Computed values

Formula & Space group & Method & Remark & Enthalpy of mixing ΔH$_{mix}$ from the P4/mmm end members K$_{2}$TaNbO$_{6}$ and Na$_{2}$TaNbO$_{6}$ [meV per atom] \\
\hline
KNaTaNbO$_{6}$ & Pmmm & HSE06 & doubtful: it includes the strain energy of another functional's geometry & 1.324 \\